Q: What does r²SCAN give for La3Au4Al2 (space group No. 12)?
A: The energy of formation is -0.86 eV/atom.

Task: estimate the r²SCAN result for CaCu2Al (space group No. 166) (remark: metallic, and in good metals electrons carry most of the heat).
Answer: electronic thermal conductivity by Wiedemann Franz at 300 K 110 W/(m K), bulk over shear modulus 1.80, longitudinal sound speed 5.10 km/s, transverse sound speed 2.88 km/s, mean sound speed 3.20 km/s, Debye temperature 356 K and minimum lattice thermal conductivity 0.84 W/(m K)

Task: estimate the r2SCAN shifted to the HSE06 gap result for LuWO4Cl (space group P-1).
Answer: onset of direct absorption at 1 per μm 5.19 eV, calculated onset above band gap 0.40 eV, onset of direct absorption at 10 per μm 5.73 eV, direct absorption at 589 nm 0.00 per μm and efficiency of an ideal solar cell 0.5 μm thick by direct absorption 0.0 %

Q: What does HSE give for Na2AgPdF6 (space group No. 1)?
A: The calculated least direct gap is 1.89 eV.

Q: What does r²SCAN give for TiVSi2As2 (space group P4mm)?
A: The quadrupole coupling size (V) is 4.55 MHz, the highest NQR line (V) is 0.974 MHz, the field gradient Vzz (Si) is -3.38 ×10²¹ V/m² and the field gradient's asymmetry (Si) is 0.02.

Q: What does r²SCAN give for Sr2AuIn2 (space group C2/m) (remark: metallic, and in good metals electrons carry most of the heat)?
A: The bulk over shear modulus is 2.70, the longitudinal sound speed is 3.06 km/s, the transverse sound speed is 1.52 km/s, the mean sound speed is 1.71 km/s, the Debye temperature is 163 K and the minimum lattice thermal conductivity is 0.35 W/(m K).

Task: estimate the r²SCAN result for Co3Ni (space group No. 194).
Answer: log moment slope with log volume 0.44 and hydrostatic bulk modulus 229 GPa

Task: estimate the r²SCAN result for Zr5Ru6Zn (space group Immm).
Answer: plasma frequency 4.23 eV, rms Fermi velocity 5.62 ×10⁵ m/s, resistivity times mean free path 16.5 ×10⁻¹⁶ Ω m², lowest plasma frequency 3.89 eV, highest plasma frequency 4.71 eV and resistivity times mean free path along best axis 13.8 ×10⁻¹⁶ Ω m²